Formula  Space group  Theory  Result
Bi₂O₂ICl  P4mm  r²SCAN+D4, averaged at 300 K  mean hole effective mass mh* 0.77 mₑ
Ge₄Se₃S  Pm  r²SCAN+rVV10, averaged at 300 K  mean hole effective mass mh* 1.06 mₑ
CsBiMo₂O₈  Pccm  r²SCAN, averaged at 300 K  mean hole effective mass mh* 0.96 mₑ
Cd₂P₂Se₆  R3̄  r²SCAN+rVV10, averaged at 300 K  mean hole effective mass mh* 0.92 mₑ
Tl₂IBr  Pmma  r²SCAN+rVV10, averaged at 300 K  mean hole effective mass mh* 0.52 mₑ
Tl₅S₂I  I4/mcm  r²SCAN, averaged at 300 K  mean hole effective mass mh* 0.47 mₑ
CaIn2As2  P63/mmc  r²SCAN+rVV10, averaged at 300 K  mean hole effective mass mh* 0.134 mₑ
Ag₂BrCl  Amm2  r²SCAN, averaged at 300 K  mean hole effective mass mh* 0.97 mₑ
ZnSiAs₂  Pna2₁  a calculation of effective masses (r²SCAN on HSE06's structure, without spin-orbit coupling)  mean hole effective mass mh* 0.42 mₑ; electron DOS mass 0.88 mₑ; electron effective mass in the lightest direction 0.22 mₑ; largest principal value of the conduction-band effective mass tensor 1.59 mₑ; splitting between the lowest and next conduction bands at the conduction band minimum 0.42 eV; hole density-of-states effective mass 0.55 mₑ
Ga2S3  R-3m  r²SCAN+rVV10, averaged at 300 K  mean hole effective mass mh* 0.86 mₑ
Ag2Cd5In4Se12  P21  r²SCAN+rVV10, averaged at 300 K  mean hole effective mass mh* 1.66 mₑ
LiGe₂N₃  Cmc2₁  a calculation of effective masses (r²SCAN on HSE06's structure, without spin-orbit coupling)  mean hole effective mass mh* 2.28 mₑ; electron DOS mass 0.32 mₑ; electron effective mass in the lightest direction 0.27 mₑ; largest principal value of the conduction-band effective mass tensor 0.36 mₑ; splitting between the lowest and next conduction bands at the conduction band minimum 1.96 eV; hole density-of-states effective mass 4.23 mₑ
LiTlSe  Pnma  a calculation of effective masses (r²SCAN on HSE06's structure, without spin-orbit coupling)  mean hole effective mass mh* 0.62 mₑ; electron DOS mass 0.95 mₑ; electron effective mass in the lightest direction 0.32 mₑ; largest principal value of the conduction-band effective mass tensor 0.47 mₑ; splitting between the lowest and next conduction bands at the conduction band minimum 0.02 eV; hole density-of-states effective mass 1.10 mₑ
BaAg2S2  P-3m1  r²SCAN+rVV10, averaged at 300 K  mean hole effective mass mh* 0.81 mₑ
Ca₃Ga₂N₄  C2/c  r²SCAN+rVV10, averaged at 300 K  mean hole effective mass mh* 0.78 mₑ
monoclinic Cu₂GeS₃  -  a calculation of effective masses (r²SCAN on HSE06's structure, without spin-orbit coupling)  mean hole effective mass mh* 0.79 mₑ; electron DOS mass 0.16 mₑ; electron effective mass in the lightest direction 0.14 mₑ; largest principal value of the conduction-band effective mass tensor 0.21 mₑ; splitting between the lowest and next conduction bands at the conduction band minimum 0.78 eV; hole density-of-states effective mass 1.72 mₑ